Computed values

Formula	System	Theory	Remark	Result
amorphous In-Zn oxide (In:Zn = 5:1)	In atom (neighbours O at 2.09, 2.15, 2.21, 2.24, 2.26 and 2.45 Å; nearest metal In at 3.15 Å; 2.52 Å from the defect) at an O vacancy (charge +2; the missing O was bonded to 3 In; nearest metals In at 2.3 Å, In at 2.5 Å, In at 3.2 Å, In at 3.6 Å and In at 3.7 Å)	r2SCAN meta-GGA	such values missed their lab check, which had only other elements; a learned potential made the glass; includes a lasting rearrangement of the glass	C_Q (e²qQ/h) of ¹¹⁵In 321 MHz; ηQ 0.16
non-crystalline In-Zn oxide of metal composition In:Zn = 2:1	In atom (bonded to 5 O; 3.66 Å from the defect) at an O vacancy (charge +2; the missing O was bonded to 3 In; nearest metals In at 2.0 Å, In at 2.5 Å, In at 3.4 Å, In at 3.5 Å and In at 3.7 Å)	HSE06 on r²SCAN geometries	such values missed their lab check, which had only other elements; a learned potential made the glass	C_Q (e²qQ/h) of ¹¹⁵In -234 MHz
amorphous In-Ga oxide (In:Ga = 2:1)	In atom (bonded to 6 O; 3.57 Å from the defect) at an O vacancy (charge 0; the missing O was bonded to 4 In; nearest metals In at 1.6 Å, In at 2.2 Å, In at 2.2 Å, In at 2.6 Å and In at 3.6 Å)	LAK on r²SCAN geometries	such values missed their lab check, which had only other elements; a learned potential made the glass	C_Q (e²qQ/h) of ¹¹⁵In -147 MHz